{"compound": "In2AuIrMg4", "space_group": "P-6m2", "method": "vdW-DF3-opt1", "calculated electronic band gap [eV]": 0.00}
{"compound": "MnPt2Al", "space_group": "Cmmm", "system": "+1% biaxial strain in the (010) plane", "method": "rVV10", "remark": "not the ground state", "calculated electronic band gap [eV]": 0.00}
{"compound": "Sc2Y5LaO12", "space_group": "P1", "system": "at 3 GPa", "method": "DFT (LDA)", "calculated electronic band gap [eV]": 4.34}
{"compound": "Sr2TeI2", "space_group": "P-3m1", "method": "DD-r2SCANH", "calculated electronic band gap [eV]": 4.36}
{"compound": "NiCr4Ta5", "space_group": "P4/mmm", "method": "DFT-PBEsol", "calculated electronic band gap [eV]": 0.00}
{"compound": "Ti3MnO8", "space_group": "R-3m", "method": "PBEsol+DMFT", "calculated electronic band gap [eV]": 2.54}
{"compound": "GaAlZn4O7", "space_group": "P63/mmc", "system": "-1.5% biaxial strain in the (0001) plane", "method": "LC-ωPBE", "calculated electronic band gap [eV]": 8.78}
{"compound": "W3TaSe8", "space_group": "P-6m2", "system": "+0.8% biaxial strain in the (0001) plane", "method": "DFT (LDA)", "calculated electronic band gap [eV]": 0.00}
{"compound": "In4MnMgSe8", "space_group": "R3m", "method": "DFT-PBEsol", "remark": "not the ground state", "calculated electronic band gap [eV]": 0.00}
{"compound": "Ba2Pd2TeSeO12", "space_group": "C2", "system": "on the lattice of Ca2Pd2TeSeO12", "method": "HSE03", "calculated electronic band gap [eV]": 3.12}
{"compound": "CuAlTe2", "space_group": "I-42d", "system": "-0.8% uniaxial strain along [100]", "method": "hybrid DFT (HSE06)", "calculated electronic band gap [eV]": 2.22, "expt.": "unstrained CuAlTe2 (chalcopyrite, I-42d): band gap = 2.06 eV (300 K)"}
{"compound": "BaLuCuS3", "space_group": "Cmcm", "method": "hybrid DFT (HSE06)", "calculated electronic band gap [eV]": 2.10}
{"compound": "Ca2AsI", "space_group": "P3m1", "method": "DFT (r2SCAN)", "calculated electronic band gap [eV]": 2.28}
{"compound": "Fe5Ge", "space_group": "P-3m1", "system": "no spin", "method": "DFT-PBEsol", "calculated electronic band gap [eV]": 0.00}
{"compound": "PtSnZrS6", "space_group": "P3m1", "system": "+1% biaxial strain in the (0001) plane", "method": "HSE06+D3", "calculated electronic band gap [eV]": 1.41}
{"compound": "Ta2Se5", "space_group": "Pmmn", "system": "-3% biaxial strain in the (001) plane, other dimensions held", "method": "MGGAC", "calculated electronic band gap [eV]": 0.95}
{"compound": "Zn3PbSSe3", "space_group": "Pmm2", "system": "+1% uniaxial strain along [010]", "method": "MN12-SX", "calculated electronic band gap [eV]": 1.36}
{"compound": "Ga2Fe", "space_group": "Fddd", "method": "optB86b-vdW", "remark": "doubtful: the gap is so narrow that the bands may be crossed or inverted", "calculated electronic band gap [eV]": 0.08}
{"compound": "BiMnRb", "space_group": "P4/nmm", "method": "hybrid DFT (HSE06)", "calculated electronic band gap [eV]": 1.13}
{"compound": "In4AsPSb2", "space_group": "I-4", "method": "hybrid DFT (HSE06)", "calculated electronic band gap [eV]": 0.49}
{"compound": "Au2In", "space_group": "P63/mmc", "method": "hybrid DFT (HSE06)", "calculated electronic band gap [eV]": 0.00}
{"compound": "Zn8S5Se2Te", "space_group": "P3m1", "system": "-0.75% biaxial strain in the (0001) plane", "method": "hybrid DFT (HSE06)", "calculated electronic band gap [eV]": 1.13}
{"compound": "Al5Cd", "space_group": "Pmma", "system": "on the lattice of Al5Zn", "method": "WC", "calculated electronic band gap [eV]": 0.00}
{"compound": "CoCaNaH6", "space_group": "F-43m", "system": "on the lattice of NaSrCoH6", "method": "vdW-DF-C09", "calculated electronic band gap [eV]": 1.78}